According to DFT-r2SCAN, a (114)-oriented surface of tetragonal Fe2Co4PdPt8Al (space group No. 123) (remark: on (114), O next to Al, H to Pt, at a higher saddle than the lowest, with the bond at 1.40 Å) has a transition-state energy for splitting H2O in r2SCAN of -0.03 eV.